Calculated properties

BePt7OsSi3(01-15) surface (R3m) was studied in r²SCAN, where its surface energy γ equals 2.0 J m-2.